Computed values

(100)-oriented Nb4N5 surface in I4/m, thickness t = 13.7 Å | HSE | density of states within about 0.2 eV of the Fermi energy 0.230 states/eV per atom
CeCu2Si2, (100) slab, slab thickness of about 8 Å | PBEsol+SOC | density of states within about 0.2 eV of the Fermi energy 2.097 states/eV per atom
(100)-oriented LaTeSe2O surface in P4/nmm, thickness t = 4.1 Å | BEEF-vdW | density of states within about 0.2 eV of the Fermi energy 0.276 states/eV per atom
Ti3GaN in P4/mbm, (100) surface, 5.7 Å film | r²SCAN | density of states within about 0.2 eV of the Fermi energy 1.025 states/eV per atom
(10-10)-oriented Ag5Al surface in P-62m, thickness t = 4.3 Å | GGA-PBEsol | density of states within about 0.2 eV of the Fermi energy 0.335 states/eV per atom
FeCoPt2 in Pmmm | GGA-PBEsol | density of states within about 0.2 eV of the Fermi energy 1.025 states/eV per atom | average Fermi velocity 3.056 10⁵ m/s | DOS spin polarization near E_F -60.10 % | modulus of rigidity (Hill average) 108.3 GPa | isotropic Young's modulus in the Voigt–Reuss–Hill (VRH) scheme 282.2 GPa | max. atomic spin moment m_s 2.918 μB
(100)-oriented Nb2Pd surface in Fmmm, thickness t = 7.2 Å | HISS+SOC | density of states within about 0.2 eV of the Fermi energy 0.679 states/eV per atom
ScNiAl2 in Cmcm, (001) surface, 10.0 Å film | r²SCAN+rVV10 | density of states within about 0.2 eV of the Fermi energy 0.562 states/eV per atom
(100)-oriented Ag5Cu3 surface in C2/m, thickness t = 9.0 Å | GGA-PBEsol | density of states within about 0.2 eV of the Fermi energy 0.308 states/eV per atom
CrPd4, (001) slab, approximately 8 Å thick, with V on the outermost Cr sites | r²SCAN | density of states within about 0.2 eV of the Fermi energy 0.753 states/eV per atom | DOS spin polarization near E_F 42.74 % | max. atomic spin moment m_s 3.559 μB
MnCo4 in I4/m | HSE | density of states within about 0.2 eV of the Fermi energy 0.319 states/eV per atom | DOS spin polarization near E_F -33.46 % | max. atomic spin moment m_s 3.864 μB
(11-20)-oriented Hf2PdNi3Al2 surface in P3m1, thickness t = 10.2 Å | DFT-LDA | density of states within about 0.2 eV of the Fermi energy 0.701 states/eV per atom